Compound  Symmetry  Case  Method  Remark  Result
Si-I  -  substitutional B impurity adjacent to a substitutional S impurity, in its lowest form at each charge  HSE  -  lowest of the three principal elastic dipole components, charge +1, Fermi level pinned to the VBM (positive = lattice dilation) -10.8 eV; P<sub>2</sub> (principal elastic dipole components ordered P<sub>1</sub> ≤ P<sub>2</sub> ≤ P<sub>3</sub>, positive = expansive), q = +1, E<sub>F</sub> = E<sub>VBM</sub> -10.8 eV; highest elastic dipole principal value for the defect with charge +1, Fermi level at the top of the valence band (expansion positive) 0.3 eV
amorphous In-Ga-Zn oxide (In:Ga:Zn = 1:1:2)  -  O atom (neighbours Ga at 1.84 Å (which has 4 O), Zn at 1.91 Å (4 O), Zn at 1.93 Å (4 O)), defect-free, quenched sample 5, 1 eV broadening, energy scale calibrated to ZnO's measured peak  r²SCAN with half a core hole  not checked against measurements; a learned potential made the glass  O K-edge peak absorption cross section (single peak) 1.18 Mb
(101) face of alpha-cristobalite SiO<sub>2</sub> carrying 4.9 hydroxyls per square nanometre as single silanols  -  O atom (in Cl2HOV; bonded to H and V; donating an H bond to O) of the adsorbed product of the step O-VCl3* + H2O → O-VCl2(OH)* + HCl (earlier: VCl4 binds at O-H and loses Cl as HCl), coverage 0.61 per nm²  PBEsol ΔSCF on r²SCAN+rVV10 geometries  not checked against measurements; the product may have lower forms  ΔE<sub>B</sub>(O 1s) relative to O bound to 2 H in H<sub>2</sub>O(g) -2.43 eV
N-site-doped GaN (P63mc, [P]/([P]+[N]) = 6.25%, N_P = 2.7×10²¹ cm⁻³)  -  periodic array of neutral dopants, at the undoped r2SCAN lattice, no spin-orbit coupling  r²SCAN  not checked against measurements  conduction band velocity normalized to the undoped band's at the level one electron per dopant would reach (corrected for the dopant array's band folding) 1.01; unfolded CB spectral weight at E<sub>F</sub> assuming 1 e⁻ per dopant 81 %; P contribution to the conduction band at the energy reached by filling it with one electron per dopant 0.9 %; site-projected conduction-band weight (replaced atom, before doping, at the level reached with one electron per dopant) 4.1 %
polar orthorhombic (Pca21) Hf0.5Zr0.5O2 with Y on 6.25% of the cation sites and Ta on 6.25% of the cation sites  -  (001) film at 0% biaxial strain, one quasi-random Hf14Zr14Y2Ta2O64 cell, lowest unconstrained path found for polarization reversal in 32 formula units  GGA-PBEsol  not checked against measurements  polarization reversal barrier 33.5 meV per formula unit
wurtzite GaN  P63mc  Fe on Ga's site next to O on N's site, charge 0, spin 2, about Cs symmetry  DD-PBE0 on HSE06 geometries  -  integrated spin density summed over all Fe sites 3.61 electrons; integrated spin density summed over all Ga sites 0.07 electrons; integrated spin density summed over all N sites 0.27 electrons; integrated spin density summed over all O sites 0.04 electrons
anatase TiO<sub>2</sub>(001) hydroxylated to 4.7 terminal OH groups/nm²  -  surface Ti atom (bonded to 6 O; 1.5 Å below the adsorbate-free surface's top heavy atom) beside intact adsorbed SiHCl3, coverage 0.78 per nm²  r²SCAN ΔSCF on r²SCAN+rVV10 geometries  its lab check passed, but had no case like this; the real surface's full reconstruction is left out; less sure for a transition metal in a compound  Ti 2p3/2 binding energy shift relative to the substrate peak -0.16 eV; initial-state contribution to the Ti 2p3/2 core-level shift relative to the substrate peak -0.41 eV; final-state relaxation term in BE(Ti 2p3/2) − BE(substrate Ti 2p3/2) 0.25 eV
amorphous In2O3  -  In atom (bonded to 5 O at 2.05 to 2.32 Å), defect-free, quenched sample 6  r²SCAN with semicore states  such values missed their lab check, which had only other elements; a learned potential made the glass  ¹¹⁵In NQCC (C_Q) -202 MHz
HfO<sub>2</sub>/SiO<sub>2</sub>/strained-Si<sub>0.75</sub>Ge<sub>0.25</sub>(001) stack (Si in-plane lattice parameter)  -  Si atom (bonded to 1 O at 1.64 Å, 1 S at 2.03 Å and 2 Ge at 2.43 to 2.44 Å; bonded to the added S; at the Si0.75Ge0.25/SiO2 interface at the channel's lower face) at a Si dangling bond (backed by two Ge and one O) with added S (charge -1; 0.9 Å into the amorphous SiO2 from the Si0.75Ge0.25/SiO2 interface at the channel's lower face) in a stack  r²SCAN ΔSCF on HSE06 geometries  atoms' shifts narrowly missed their lab check; one small model of the interface; the alloy is an ordered stand-in; the frozen core made Si's shifts 12% too large in test molecules  Si 2p XPS chemical shift relative to the average binding energy inside defect-free Si<sub>0.75</sub>Ge<sub>0.25</sub> 0.78 eV
gaseous AlCl(NEt2)  -  name: chloro(diethylamido)aluminium  binary-encounter-Bethe (BEB) theory on G0W0 levels//ωB97X-D3(BJ)  not checked against measurements  total electron impact ionisation cross-section at 70 eV 20.9 Å²; total electron impact ionisation cross-section at 100 eV 20.0 Å²; total electron impact ionisation cross-section at 200 eV 15.5 Å²; total electron impact ionisation cross-section at 500 eV 8.92 Å²; total electron impact ionisation cross-section at 1000 eV 5.36 Å²
MoN  Pnma  Sn migration by the vacancy mechanism, on Mo's site, paired with a vacancy of Mo, axes b < c < a  PBEsol on r²SCAN geometries  not checked against measurements; the perfect host can distort, which makes this less sure; a structure wasn't relaxed in its final electronic state; activation energies built on it missed their lab check  migration energy along [010] 3.25 eV; upper bound on the migration barrier within the (100) plane 3.64 eV; upper limit on the migration energy for diffusion in all three dimensions 3.97 eV; E<sub>saddle</sub>,max (solute hops) − E<sub>min</sub> (solute–vacancy pair) 0.61 eV
reaction Rh(C2H4)2(acac)* → Rh(C2H4)2* + acac* on Rh(111) precovered with 10.2 O per nm²  -  1.57 nm² cell, acac: acetylacetonate  r²SCAN+rVV10//rev-vdW-DF2  the same calculation in rev-vdW-DF2 missed its lab check on clean surfaces' barriers; the energy of spin polarization is rev-vdW-DF2's; includes a transfer of charge that depends on the cell, and is probably overstated; the slab's lower magnetic state isn't used  barrier height from the adsorbed reactant to the transition state 1.81 eV
Zn(C<sub>2</sub>H<sub>5</sub>)<sub>2</sub> adsorbed on Ru(0001) with an O precoverage of 9.8 nm⁻²  -  1.02 nm² cell  optB88-vdW//rev-vdW-DF2  the same calculation in rev-vdW-DF2 missed its lab check on clean surfaces; it may split as it lands  adsorbate binding energy (negative = attractive) -1.33 eV
HF<sub>2</sub>⁻ attack on a Ti(OH)<sub>3</sub>-OTi(OH)<sub>3</sub> cluster representing TiO<sub>2</sub> with Ti–O bond rupture in aqueous medium  -  3 further explicit waters, etchant at 1 mol/L, a path on which the metal first binds the new group  PBE0-D3(BJ)/SMD//B3LYP-D4  this method missed its lab check; includes the metal's uptake of water; the metal may hold too few waters; forms with a further bridge, which can be much lower, were left out  ΔG<sub>PC</sub> relative to isolated reactants (T = 25 °C) -1.3 kJ/mol
Cr at the Ru(0001)/Si-terminated 3C-SiC(111) coincidence interface  -  one solute atom per 0.76 nm², matched at 4:3 surface cells, rotated by 30°, SiC strained by 1.4% and 1.4%  GGA-PBEsol  the same calculation in r2SCAN missed its lab check; an idealized interface, with no sites tried inside the SiC  Rice-Wang change in work of separation per solute atom, solute on the Ru fracture surface (negative if embrittling) -0.36 eV
In-Ga-Zn oxide (amorphous, 5:1:6 metal atomic ratio)  -  O atom (bonded to 3 In; 3.11 Å from the defect) at an O vacancy holding two H (charge +2; as one H on metal and a hydroxyl; the missing O was bonded to 2 In and 1 Ga; nearest metals Ga at 1.8 Å, In at 2.3 Å, In at 2.4 Å, Zn at 3.4 Å and Zn at 3.7 Å)  LAK on r²SCAN geometries  such values missed their lab check; a learned potential made the glass  C_Q (e²qQ/h) of ¹⁷O 4.85 MHz
Ta<sub>2</sub>AlC  P6<sub>3</sub>/mmc, No. 194  Ag substituting for Ta  PBEsol on r²SCAN geometries  not checked against measurements  heat of solution of silver (references: bulk Ag and bulk Ta) 3.17 eV
pristine GaAs(110)  -  surface Ga atom (bonded to 2 As, and to O of the adsorbate; 0.6 Å below the adsorbate-free surface's top heavy atom) beside adsorbed atomic O, coverage 0.74 per nm²  r²SCAN+rVV10  a bond of the surface opens  d<sub>min</sub>(Ga–As) 2.36 Å; max. Ga-As bond distance 2.38 Å; interatomic distance of the Ga-O bond (substrate to adsorbate) 1.80 Å
near-interfacial nitrogen vacancy in the Si<sub>3</sub>N<sub>4</sub>/GaN(1-100) system  -  3.4 Å into the GaN from interface 2, at a site bonded to 4 Ga  HSE  one site in one model; this method missed its lab check  defect transition level above the valence band of GaN for charge 0 → -1, without lattice relaxation after the transition 3.70 eV; E<sub>rel</sub> (q: 0 → -1, after the vertical transition) 0.74 eV; defect transition level above the valence band of GaN for charge -1 → 0, without lattice relaxation after the transition 2.20 eV; E<sub>rel</sub> (q: -1 → 0, after the vertical transition) 0.76 eV; mass-weighted atomic displacement on charge capture or emission, ΔQ (0/-1) 3.0 amu^½ Å
Sn-doped BAs (F-43m, 3.12% of B sites substituted, 1.1×10²¹ cm⁻³)  -  periodic array of neutral dopants, at the undoped r2SCAN lattice, no spin-orbit coupling  LAK on r²SCAN geometries  not checked against measurements  number of conduction electrons per impurity atom 1
elementary step cyclo[C(CH<sub>2</sub>CH<sub>3</sub>)(O)CHCHCHCH]* → cyclo[C(CH<sub>2</sub>CH<sub>3</sub>)(O)CHCCHCH]* + H* on the Ir(100) surface  -  -  harmonic transition-state theory on optB88-vdW//rev-vdW-DF2  the same calculation in rev-vdW-DF2 missed its lab check on barriers  decadic logarithm of the forward rate coefficient in s⁻¹ at 200 °C 4.4; decadic logarithm of the forward rate coefficient in s⁻¹ at 300 °C 5.9; decadic logarithm of the forward rate coefficient in s⁻¹ at 400 °C 7.1; log10 of the reverse reaction rate per site in s⁻¹ at unit coverages and 300 °C 8.0
MgO  Fm-3m  F on O's site next to Sc on Mg's site, in its lowest form at each charge  HSE  the pair may not be bound; the supercell may bias an open shell's anisotropy; not checked against measurements  CTL (+2/+1) referenced to the valence band edge, cell volume changed hydrostatically by -1.5% 5.528 eV; CTL (+2/+1) referenced to the valence band edge, cell volume changed hydrostatically by +1.5% 5.533 eV; ε(+2/+1) − E<sub>VBM</sub> at -2% (001) biaxial strain, lowest-energy orientation 5.433 eV; ε(+2/+1) − E<sub>VBM</sub> at +2% (001) biaxial strain, lowest-energy orientation 5.486 eV; (+2/+1) charge transition level above the VBM at -1% strain under uniaxial stress along [110], most favorable defect orientation 5.485 eV; (+2/+1) charge transition level above the VBM at +1% strain under uniaxial stress along [110], most favorable defect orientation 5.470 eV
pristine β-Si<sub>3</sub>N<sub>4</sub>(0001)  -  gain peak (mostly the antisymmetric C-H stretch of CH3 bonded to Si) in the infrared difference spectrum (after less before, reacting groups only, field normal to the surface, 20 cm-1 line width) of the step SiMe3(NMe2) → SiMe3* + NMe2*, 1.5 nm² cell  r²SCAN+rVV10  such values missed their lab check in r2SCAN+rVV10; the product may have lower forms  harmonic vibrational frequency 3187 cm^-1
V solute at the Σ5(210)[001] STGB in bcc Mo  -  one solute atom per 0.89 nm²  GGA-PBEsol  the same calculation in r2SCAN missed its lab check  segregation energy at the most stable site, relative to a substitutional site in bulk Mo (negative = favorable segregation) 0.00 eV
ZnInGaO<sub>4</sub>  R3m, No. 160  F substituting for O, ordered model, (1 Ga + 3 Zn)-coordinated O site, charge +1  r²SCAN + T-matrix  not checked against measurements; the defect's scattering is probably a little low; a charged defect's resonance can depend on the cell's size; the real, disordered material conducts heat much less well  f<sub>res</sub>,min from the phonon scattering phase shifts, sharp or broad resonance 2.3 THz
H abstraction from adsorbed HMe-amd, leaving Me-amd* and H*, on the (110) surface of Al/Ru-terminated RuAl  -  HMe-amd: N,N'-dimethylacetamidine, Me-amd: N,N'-dimethylacetamidinate  r²SCAN+rVV10//rev-vdW-DF2  the same calculation in rev-vdW-DF2 missed its lab check; the slab's lower magnetic state isn't used  barrier height from the adsorbed reactant to the transition state 0.94 eV; transition-state energy referenced to the vapor-phase reactant -1.35 eV
amorphous In-Zn mixed oxide with a molar In-to-Zn ratio of 1:3  -  In atom (with a share of the trapped electrons; neighbours O at 2.08, 2.09 and 2.17 Å; nearest metal In at 3.04 Å; 1.5 Å from the defect) at an O vacancy (charge 0; the missing O was bonded to 2 In and 2 Zn; nearest metals In at 1.5 Å, In at 2.0 Å, Zn at 2.5 Å, Zn at 2.9 Å and Zn at 3.0 Å)  LAK ΔSCF on r²SCAN geometries  not checked against measurements; a learned potential made the glass; includes a lasting rearrangement of the glass  In 3d core-level binding energy shift relative to the In average in the defect-free film -0.67 eV
reaction NiCp2* → Ni(cyclo[CCHCHCHCH])(Cp)* + H* on Ni/Si-terminated NiSi(111) precovered with 5.2 CH3 per nm²  -  1.54 nm² cell  harmonic transition-state theory on optB88-vdW//rev-vdW-DF2  the same calculation in rev-vdW-DF2 missed its lab check on clean surfaces' barriers; the barrier may be too high, as the path starts above the reactants' lowest state; the layer rearranges into a higher form than its reference, and a lower one may exist; may be too fast, as any rise to the separated fragments isn't counted  decadic logarithm of the forward rate coefficient in s⁻¹ at 200 °C 0.0; decadic logarithm of the forward rate coefficient in s⁻¹ at 300 °C 2.3; decadic logarithm of the forward rate coefficient in s⁻¹ at 400 °C 3.9; base-10 logarithm of the reaction probability per incident gas molecule at 300 °C, if not blocked by the layer -12.6
InF<sub>3</sub>(01-12)  -  reaction In(CF3COO)2* + F* + CF3COOH(g) → In(CF3COO)3* + HF(g) at a top In atom (originally bonded to 6 F), 1.17 nm² cell  r²SCAN+rVV10  not checked against measurements; a state may be metastable  reaction energy of the ligand uptake step 0.27 eV
N vacancy with added H near the Al<sub>2</sub>O<sub>3</sub>/GaN(0001) interface  -  4.1 Å into the GaN from interface 1, the Ga face, (0001), of GaN against Al2O3  HISS  one site in one model; the passivant doesn't stay bonded at the defect; its depth differs with its charge; the same calculation in HSE06 missed its lab check  thermodynamic charge transition level ε(+4/+2) referenced to the GaN valence band maximum 0.09 eV
C dangling bond (backed by three C) with added H near the interface of SiO2 on diamond(111)  -  0.9 Å into the diamond from interface 2  r²SCAN  one site in one model; a lower structure may be missing; not checked against measurements  passivation reaction energy (negative if exothermic) exchanging atoms with H2 molecules (Fermi level at mid-gap of diamond) -2.12 eV
interfacial diffusion of Ga at the Ru(0001)/TiN(111) coincidence interface with Ti-terminated TiN  -  matched at 16:13 surface cells, rotated by 13.9°, TiN strained by 0.3% and 0.3%  GGA-PBEsol  the same calculation in r2SCAN missed its lab check; an idealized interface  segregation energy, E<sub>seg</sub>, with respect to the most stable bulk site in Ru (negative for attraction) -0.57 eV